Formula; Symmetry; Functional; Remark; Result
VSnS₄; P3̄m1, #164; PBE+D3(BJ); without LO-TO splitting; highest-frequency Γ mode without LO–TO splitting 378 cm-1
CSi₇; I4̄2m, #121; GFN1-xTB (tight binding); -; "C33 158.4 GPa; C44 71.89 GPa; VRH Poisson's ratio 0.278; Vickers hardness (empirical model) 8.523 GPa; polycrystalline longitudinal sound velocity 8.909 km s⁻¹; vt (polycrystal) 4.941 km s⁻¹"